{"formula": "Mg6TiO8", "sg": "Fm-3m", "case": "-0.75% uniaxial strain along [001]", "xc": "PBEsol", "calculated minimum direct band gap [eV]": 3.673}
{"formula": "Ca2Al2Se5", "sg": "P-3m1", "case": "+0.5% biaxial strain in the (0001) plane", "xc": "HSE06+D3", "calculated minimum direct band gap [eV]": 1.665, "elastic strain energy [meV/atom]": 0.385, "average in-plane stress (tensile positive) [GPa]": 0.486}
{"formula": "CsScSe2", "sg": "R-3m, No. 166", "case": "same cell size and shape as CsScS2", "xc": "PBEsol", "calculated minimum direct band gap [eV]": 1.849}
{"formula": "CaAu2F8", "sg": "C2/m", "xc": "HSE06", "calculated minimum direct band gap [eV]": 4.153}
{"formula": "RbICl", "sg": "P1", "case": "on the lattice of KICl", "xc": "HISS", "calculated minimum direct band gap [eV]": 3.444}
{"formula": "Mg3HgS4", "sg": "P-43m, No. 215", "case": "(110) in-plane biaxial strain of +3%", "xc": "DD-r2SCANH+SOC", "calculated minimum direct band gap [eV]": 3.347}
{"formula": "CaGeS2", "sg": "Pm, No. 6", "xc": "PBEsol", "calculated minimum direct band gap [eV]": 0.687}
{"formula": "SiGe", "sg": "P63mc, No. 186", "case": "(10-10) in-plane biaxial strain of -0.5%", "xc": "HSE06", "calculated minimum direct band gap [eV]": 1.267, "elastic strain energy [meV/atom]": 0.678, "average in-plane stress (tensile positive) [GPa]": -1.019}
{"formula": "AuSbSe2", "sg": "R-3m, No. 166", "xc": "LDA", "remark": "doubtful: the gap is so narrow that the bands may be crossed or inverted", "calculated minimum direct band gap [eV]": 1.143}
{"formula": "Ge6SiO8", "sg": "F-43m, No. 216", "case": "same cell size and shape as Sn6SiO8", "xc": "HSE06", "calculated minimum direct band gap [eV]": 3.961}
{"formula": "AlBP2", "sg": "R3m", "xc": "WC", "calculated minimum direct band gap [eV]": 1.440}
{"formula": "CaCu2SiTe4", "sg": "I-42m, No. 121", "xc": "r2SCANh", "calculated minimum direct band gap [eV]": 2.257}